crystal; system; functional; remark; result
NH3 adsorbed on Ir(211) precovered with 1.8 CH2CHCH2 per nm²; 1.09 nm² cell; rev-vdW-DF2; -; "net atoms-in-molecules (AIM) charge of the adsorbate 0.20 e; change in surface work function after adsorption -0.38 eV; top harmonic vibrational frequency of the adsorbed species 3443 cm-1"
CH₃CH(CH₃)N adsorbed on the Al-terminated NiAl(100) surface; -; rev-vdW-DF2; -; "net atoms-in-molecules (AIM) charge of the adsorbate -1.50 e; adsorbate-induced work function change, one adsorbate per 1.0 nm² -0.15 eV; top harmonic vibrational frequency of the adsorbed species 3007 cm-1"
atomic O adsorbed on Rh(111) precovered with 3.0 CHC per nm²; 1.01 nm² cell; rev-vdW-DF2; -; "net atoms-in-molecules (AIM) charge of the adsorbate -0.75 e; change in surface work function after adsorption 0.11 eV; top harmonic vibrational frequency of the adsorbed species 499 cm-1"
SiH3Cl adsorbed on Si-terminated NiSi2(111) precovered with 9.5 Cl per nm²; 1.15 nm² cell; rev-vdW-DF2; the surface itself rearranges; "net atoms-in-molecules (AIM) charge of the adsorbate 0.01 e; change in surface work function after adsorption -0.04 eV; top harmonic vibrational frequency of the adsorbed species 2200 cm-1"
PtF₆ adsorbate on the Si-terminated (011) surface of PtSi (axis setting b < a < c) precovered with 5.7 I atoms per nm²; 1.58 nm² of surface per periodic cell; rev-vdW-DF2; "the surface itself rearranges; includes a transfer of charge that depends on the cell, and is probably overstated; an adsorbed state may be short-lived; only a state on top of the layer, and a chemisorbed one may have been missed"; "net atoms-in-molecules (AIM) charge of the adsorbate -1.40 e; change in surface work function after adsorption 1.79 eV; top harmonic vibrational frequency of the adsorbed species 611 cm-1"
Mo(PF₃)₅ adsorbed on the Mo(110) surface precovered with 3.4 × 10^14 I atoms/cm²; 1.75 nm² of surface per periodic cell; rev-vdW-DF2; an adsorbed state may be short-lived; "net atoms-in-molecules (AIM) charge of the adsorbate -2.08 e; change in surface work function after adsorption 0.66 eV; top harmonic vibrational frequency of the adsorbed species 839 cm-1"
SiHCl₂/Si-terminated TaSi₂(101̄2) with an Cl precoverage of 9.2 nm⁻²; 1.53 nm² of surface per periodic cell; rev-vdW-DF2; "the surface itself rearranges; the layer rearranges into a higher form than its reference, and a lower one may exist; an adsorbed state may be short-lived; the layer has a lower arrangement that the search missed; may include a further rebuilding of the surface; the layer is metastable"; "net atoms-in-molecules (AIM) charge of the adsorbate 0.06 e; change in surface work function after adsorption 0.00 eV; top harmonic vibrational frequency of the adsorbed species 2202 cm-1"
GeCl₄ adsorbate on a bare m-ZrO₂(1̄11) slab; undissociated, 0.75 molecules/nm²; r2SCAN+rVV10; at best metastable, as a reacted form is lower in r2SCAN+rVV10; "net QTAIM charge of the adsorbate -0.17 e; adsorption-induced vacuum level shift 0.56 eV"
SiHCl₂ on Si-terminated tetragonal MoSi₂(112) with 8.1 preadsorbed Cl atoms per nm²; 1.24 nm² of surface per periodic cell; rev-vdW-DF2; "the surface itself rearranges; the layer rearranges into a lower form than its reference; the layer has a lower arrangement that the search missed; may include a further rebuilding of the surface"; "net atoms-in-molecules (AIM) charge of the adsorbate 0.03 e; change in surface work function after adsorption 0.08 eV; top harmonic vibrational frequency of the adsorbed species 2200 cm-1"
GaMe3 adsorbed on fluorinated α-Al2O3(0001), with 5.1 terminal F and 5.1 bridging F per nm²; undissociated, 0.73 molecules/nm²; r2SCAN+rVV10; "partly dissociated, with a bond stretched by over 18%; at best metastable, as a reacted form is lower in r2SCAN+rVV10; a bond of the surface opens"; "net QTAIM charge of the adsorbate 0.09 e; adsorption-induced vacuum level shift -1.64 eV"
SiH₂I₂ on the Ni/Si-terminated (111) surface of NiSi at an initial CH₂CHCH₂ coverage of 1.7 nm⁻²; 1.16 nm² of surface per periodic cell; rev-vdW-DF2; "an adsorbed state may be short-lived; it may split as it lands"; "net atoms-in-molecules (AIM) charge of the adsorbate 0.03 e; change in surface work function after adsorption -0.16 eV; top harmonic vibrational frequency of the adsorbed species 2174 cm-1"
CH₃C(O)O(ads) on Pt(111); -; rev-vdW-DF2; -; "net atoms-in-molecules (AIM) charge of the adsorbate -0.39 e; adsorbate-induced work function change, one adsorbate per 1.29 nm² -0.64 eV; top harmonic vibrational frequency of the adsorbed species 3075 cm-1"
Si₂Cl₆/hydroxylated bixbyite In₂O₃(111), bridging OH density 3.4 nm⁻²; undissociated, 0.56 molecules/nm²; r2SCAN+rVV10; "at best metastable, as a reacted form is lower in r2SCAN+rVV10; a bond of the surface opens"; "net QTAIM charge of the adsorbate 0.07 e; adsorption-induced vacuum level shift 1.03 eV"
atomic H adsorbed on Si-terminated IrSi(011) (axes b < a < c) precovered with 8.9 Cl per nm²; 1.57 nm² cell; rev-vdW-DF2; -; "net atoms-in-molecules (AIM) charge of the adsorbate -0.02 e; change in surface work function after adsorption -0.02 eV; top harmonic vibrational frequency of the adsorbed species 2135 cm-1"
HCO adsorbed on Al/Cu-terminated η2-CuAl(001) (axes b < c < a); -; rev-vdW-DF2; -; "net atoms-in-molecules (AIM) charge of the adsorbate -1.14 e; adsorbate-induced work function change, one adsorbate per 1.23 nm² 0.07 eV; top harmonic vibrational frequency of the adsorbed species 2862 cm-1"
iPrOH adsorbed on fluorinated monoclinic HfO2(001), with 7.6 bridging F per nm²; undissociated, 0.95 molecules/nm²; r2SCAN+rVV10; "one of several forms of this termination; the surface is metastable, as it has a lower form"; "net QTAIM charge of the adsorbate 0.07 e; adsorption-induced vacuum level shift -0.81 eV"